C6Si5Sn (space group P3m1), neutral Si_Sn, 48-atom supercell, referenced to the pure elements by GGA-PBEsol → defect formation energy -3.3 eV